* H-terminated 4H-SiC(0001) (one H per surface Si atom), etch step (*C)3Si• + Cl2(g) → (*C)3SiCl + Cl(g) (the dangling bond taking Cl from Cl2), 0.98 nm² supercell: r2SCAN+rVV10 (remark: on the hexagonally stacked one of this polytype's two terraces) highest occupied level of the slab (before the step, relative to vacuum) -5.37 eV, lowest unoccupied level of the slab (before the step, relative to vacuum) -3.63 eV, highest occupied level of the slab (after the step, with any gaseous product gone, relative to vacuum) -6.28 eV, lowest unoccupied level of the slab (after the step, with any gaseous product gone, relative to vacuum) -3.46 eV
* the reaction Si2H6* → 2 SiH3* on Ni/Si-terminated NiSi(111) precovered with 1.9 (Cp) per nm², 1.54 nm² cell: r2SCAN+rVV10//rev-vdW-DF2 (remark: the same calculation in rev-vdW-DF2 missed its lab check on clean surfaces' barriers; only an estimate, as no saddle converged) activation barrier from the adsorbed reactant 0.36 eV, reverse activation barrier from the separately adsorbed products 1.96 eV, energy of the transition state relative to the gas-phase reactant -0.10 eV
* a-InGaZnO4 with OH coverage of 6.9 nm⁻², C atom (in C8H20N2OTa; bonded to N and 3 C) of the adsorbed product of the step O-Ta(NtBu)(NEt2)2* + H2O → O-Ta(NtBu)(NEt2)(OH)* + HNEt2 (earlier: Ta(NtBu)(NEt2)3 binds at O-H and loses NEt2 as HNEt2), surface concentration Γ = 0.86 nm⁻²: r2SCAN on r2SCAN+rVV10 geometries (remark: one small patch, and a learned potential made the glass; the surface is metastable, as it has a lower form; the product may have lower forms) Bader charge of C (ground state) 0.51 e, Bader charge of C (with the core hole, counting its charge) -0.67 e, adsorbate's gain of Bader electrons with the core hole (which overstates the charge transfer) 0.15
* amorphous Ga-Zn oxide (Ga:Zn = 1:1), Ga atom (with a share of the trapped electrons; neighbours O at 1.87, 1.88 and 2.10 Å; nearest metal Zn at 2.62 Å; 1.49 Å from the defect) at an O vacancy (charge 0; the missing O was bonded to 1 Ga and 2 Zn; nearest metals Ga at 1.5 Å, Zn at 1.6 Å, Zn at 1.8 Å, Zn at 2.9 Å and Zn at 3.8 Å): LAK ΔSCF on r2SCAN geometries (remark: not checked against measurements; a learned potential made the glass) core-level Ga 2p binding-energy shift (relative to its element's mean in the defect-free film) -0.31 eV
* bare β-Si3N4 (10-10) surface, C atom (in C2H5; bonded to 2 H and C, and to Si of the surface) of reacted ZnEt2 (split into C2H5Zn (on N) and C2H5 (on Si)), surface concentration Γ = 0.76 nm⁻²: r2SCAN ΔSCF on r2SCAN+rVV10 geometries (remark: not checked against measurements; other products may be lower) core-level C 1s binding-energy shift (relative to C bonded to 2 H, C and Zn in gaseous ZnEt2) 0.42 eV, initial-state part of the C 1s shift (relative to C bonded to 2 H, C and Zn in gaseous ZnEt2) 1.20 eV, final-state (screening) part of the C 1s shift (relative to C bonded to 2 H, C and Zn in gaseous ZnEt2) -0.78 eV
* wurtzite gallium mononitride (P63mc, No. 186), iron–lithium defect pair (Fe_Ga–Li_i), charge 0, spin 2, about Cs symmetry, nucleus: N with 1 Li at 1.89 Å, 3 Ga at 1.93 to 1.97 Å and 1 Fe at 2.15 Å, 2.15 Å from the atom with the most spin, mean of 2 alike: DD-PBE0 on HSE06 geometries isotropic ¹⁴N hyperfine coupling a 3.68 MHz, axial ¹⁴N hyperfine coupling b (A∥ = a + 2b) 0.69 MHz, quadrupole coupling eQVzz/h of ¹⁴N -1.12 MHz, net spin on the atom (in its Voronoi cell) 0.053 electrons
* HCHO adsorbed on the (0001) surface of ruthenium precovered with 1.3 hfac per nm², 1.59 nm² cell, hfac: hexafluoroacetylacetonate: rev-vdW-DF2 shortest bond from adsorbate C to surface Ru 2.14 Å, shortest bond from adsorbate O to surface Ru 2.12 Å, C-H bond length within the adsorbate 1.10 Å, C-O bond length within the adsorbate 1.41 Å
* gaseous Ir(acac)3, name: tris(acetylacetonato)iridium: G0W0@ωB97X-D3(BJ)//ωB97X-D3(BJ) (remark: not checked against measurements) binding energy of occupied level 25 (counted from the highest, with levels of like energy grouped) 23.7 eV, binding energy of occupied level 26 (counted from the highest, with levels of like energy grouped) 24.4 eV, binding energy of occupied level 27 (counted from the highest, with levels of like energy grouped) 31.3 eV
* NbB2 (P6/mmm), interstitial Re: optB86b-vdW on r2SCAN geometries (remark: not checked against measurements; it pushes an atom of B off its site) solution energy (against bulk Re) 8.56 eV
* (101)-oriented alpha-cristobalite SiO2 with 4.9 Q3 Si-OH surface sites per nm², band of the rock of CH3 bonded to N (the 3rd highest in wavenumber of 3 such; 2 modes per cell) at the reacting site before the step O-Hf(C5H5)(NMe2)(OH)* + H2O → O-Hf(C5H5)(OH)2* + HNMe2 (earlier: HfCp(NMe2)3 binds at O-H and loses NMe2 as HNMe2, then H2O replaces the grafted group's NMe2 with OH, releasing HNMe2), 1.6 nm² supercell: r2SCAN+rVV10 share of the named motion in the band 78 %
* amorphous indium-gallium oxide (2:1 In:Ga), O atom (bonded to 2 In and 2 Ga; 2.84 Å from the defect) at an O vacancy holding one H (charge -1; as H on metal; the missing O was bonded to 3 In and 1 Ga; nearest metals In at 1.9 Å, Ga at 2.1 Å, In at 2.1 Å, In at 2.6 Å and In at 3.3 Å): LAK on r2SCAN geometries (remark: such values missed their lab check; a learned potential made the glass; the structure isn't a minimum in HSE06; it may ionize in a larger cell; metals trap two of the electrons, and in HSE06 such forms are almost never as stable as charge +1) quadrupole coupling C_Q of ¹⁷O 2.28 MHz
* gas-phase dissociative ionization e⁻ + BMe3(SMe2) → BMe2(SMe2)⁺ + CH3 + 2 e⁻: r2SCAN-D4//ωB97X-D3(BJ) (remark: not checked against measurements) thermochemical threshold energy at 0 K 8.41 eV
* InAl3As4 (P-43m), Pt on In's site, an ordered alloy, with the pure elements as reservoirs: r2SCAN with HSE06 band edges (remark: not checked against measurements) formation energy with Fermi level in mid gap 2.06 eV, most stable charge with Fermi level in mid gap 0.00 e
* BPSG oxide with atomic ratios B/Si = 3/14 and P/Si = 2/14 (simulation cell Si28B6P4O75), reaction P=O + H2 → P(H)-OH of one molecule with one P=O bond, at one 1.46 Å bond picked as typical, with the attacked P bonded to 4 O, and the double bond's O to 1 P: r2SCAN+rVV10 (remark: the glass is a bond-switching model) zero-point correction to the energy of the molecule beside the bond before it reacts (relative to the free gas and the empty glass) 0.08 eV, zero-point correction to the transition-state energy (relative to the free gas and the empty glass) 0.12 eV, zero-point correction to the reaction energy (from the free gas and the empty glass) 0.31 eV
* the gas-phase abstraction WOCl4 + GeH3 → WOCl3 + GeH3Cl: r2SCAN-D4//ωB97X-D3(BJ) (remark: the same calculation in ωB97M-V missed its lab check on transition metals' reaction enthalpies; strong spin-orbit coupling is left out) reaction enthalpy at 298 K -94.6 kJ/mol
* MoOCl4* on B-precovered Mo(321), 16.2 B nm⁻², 1.11 nm² surface supercell: rev-vdW-DF2 (remark: it may split as it lands; the search may have missed a lower arrangement of the layer) shortest bond from adsorbate Mo to surface B 2.17 Å, shortest bond from adsorbate Mo to surface Mo 2.85 Å, shortest bond from adsorbate Cl to surface B 1.89 Å, shortest bond from adsorbate Cl to surface Mo 2.39 Å, shortest bond from adsorbate O to surface B 1.40 Å, longest Mo-Cl bond length within the adsorbate 2.81 Å
* elemental silicon (Si) (Fd-3m, No. 227), Ar_i at the interstitial-type Frank partial, Burgers vector 1/3⟨111⟩, line along ⟨110⟩, fault plane (111), core structure: 5/7 ring, with every atom fourfold, one defect per 15.4 Å of line: r²SCAN (remark: this method missed its lab check) binding energy to the dislocation (positive if they attract, Fermi level 0.16 eV above the valence band) 3.16 eV, binding energy to the dislocation (positive if they attract, Fermi level 0.42 eV above the valence band) 3.21 eV
* reaction Hf(CpH)(NH2)* → Hf(CpH)* + NH2* on Hf/N-terminated HfN(100): rev-vdW-DF2 (remark: this method missed its lab check) activation barrier from the adsorbed reactant 1.21 eV
* amorphous gallium-zinc oxide (2:1 Ga:Zn), Ga atom (bonded to 4 O; 3.34 Å from the defect) at interstitial H (charge -1; as a hydroxyl; nearest metals Ga at 2.5 Å, Ga at 2.7 Å, Ga at 3.1 Å, Ga at 3.3 Å and Ga at 3.3 Å): HSE06 on r2SCAN geometries (remark: such values missed their lab check; a learned potential made the glass; metals trap two of the electrons; includes a lasting rearrangement of the glass) quadrupole coupling C_Q of ⁷¹Ga 14.8 MHz
* reactant complex of the gas-phase protolysis Co(tmeda)Cl2 + HN(CH3)2 → Co(N(CH3)2)(tmeda)Cl + HCl, quartet; tmeda: tetramethylethylenediamine: ωB97X-D3(BJ) entropy at 298 K and 1 bar relative to the separated reactants -181.7 J/(mol K), total Hirshfeld charge on the first reactant's atoms -0.16 e, net spin population on the first reactant's atoms 2.93
* interstitial H in the subsurface of Al-terminated Al3Ti(110), H coverage 10.0 atoms/nm² (7 per cell), most weakly bound atom at its most stable site 2.15–5 Å below the surface, the rest staying adsorbed: rev-vdW-DF2 vibrational frequency of H in the fixed host (lowest of three modes) 587 cm⁻¹, vibrational frequency of H in the fixed host (middle of three modes) 594 cm⁻¹, vibrational frequency of H in the fixed host (highest of three modes) 1448 cm⁻¹
* NHN adsorbed on Ir(100): optB88-vdW//rev-vdW-DF2 (remark: the same calculation in rev-vdW-DF2 missed its lab check) formation energy (against NH3(g) and H2(g)) 0.75 eV
* bare monoclinic ZrO2(001), ordered monolayer of the phosphonic acid C8H19O3P (R-PO(OH)2 → RPO3H* + H*, R = octyl, H* on a surface anion), 2.48 molecules per nm², 2 per cell: optB88-vdW on rev-vdW-DF2 geometries (remark: not checked against measurements; the surface may rebuild to a lower form; protons moved, so the layer isn't quite the equation's product; includes a rearrangement of the surface) reaction energy per molecule (from the uncoated surface and the gas, negative if favourable) -4.40 eV
* SiGe (space group F-43m) doped with 7.3×10²⁰ cm⁻³ Be occupying 3.12% of the Si sublattice, ordered-alloy model without spin-orbit coupling, periodic arrangement of neutral dopant atoms, undoped bulk r2SCAN cell dimensions: LAK on r2SCAN geometries (remark: the same calculation in HSE06 missed its lab check) optical effective mass of the holes 0.370 m_e, unscreened plasma energy 2.33 eV